According to HSE06, a Fe atom occupying an Al lattice site (FeAl) in alpha-alumina (charge -1, spin 2, about C1 symmetry, nucleus: Al with 6 O at 1.82 to 1.99 Å, 3.16 Å from the atom with the most spin) has a ²⁷Al quadrupolar coupling constant of -3.32 MHz, a η of 0.82, a N↑ − N↓ in the atom's Voronoi cell of 0.002 electrons, a PAW-sphere s spin population of the atom of 0.001 electrons, an integrated p spin density inside the atomic PAW sphere of 0.001 electrons and a d-orbital spin population in the atom's PAW sphere of 0.001 electrons.

At the r2SCAN on HSE06 geometries level, a Mg atom occupying an Al lattice site (MgAl) in 2H-aluminum nitride (charge 0, spin 1/2, about C3v symmetry, nucleus: Al with 4 N at 1.89 to 1.90 Å, 4.24 Å from the atom with the most spin, mean of 6 alike) shows a ²⁷Al quadrupolar coupling constant of 1.43 MHz and a N↑ − N↓ in the atom's Voronoi cell of 0.001 electrons.

At the PBEsol on HSE06 geometries level, Al on Si's site next to Pt on Si's site in diamond cubic Si (Fd-3m) (charge 0, spin 1/2, about C1 symmetry, nucleus: Al with 3 Si at 2.43 to 2.45 Å and 1 Pt at 2.44 Å, part of the defect, 3.86 Å from the atom with the most spin) shows a ²⁷Al quadrupolar coupling constant of 7.68 MHz and a N↑ − N↓ in the atom's Voronoi cell of 0.023 electrons.

At the PBEsol on HSE06 geometries level, an Al atom occupying a Zr lattice site (AlZr) in HZO (Pc, monoclinic) (polar orthorhombic phase, Hf and Zr in alternate (001) planes, charge 0, spin 1/2, about C1 symmetry, nucleus: Al with 6 O at 1.92 to 2.00 Å, part of the defect, 1.97 Å from the atom with the most spin) (remark: a lower, rearranged state exists) shows a ²⁷Al quadrupolar coupling constant of 3.10 MHz and a N↑ − N↓ in the atom's Voronoi cell of -0.007 electrons.

At the r2SCAN on HSE06 geometries level, the Al–vacancy complex (AlSi–VN) in sinoite (disilicon dinitride oxide) (charge +1, spin 1/2, about C1 symmetry, nucleus: Al with 1 O at 1.67 Å and 2 N at 1.78 Å, part of the defect, 3.67 Å from the atom with the most spin) (remark: this charge is never the stable one; not fully relaxed) shows a ²⁷Al quadrupolar coupling constant of 29.3 MHz and a N↑ − N↓ in the atom's Voronoi cell of 0.014 electrons.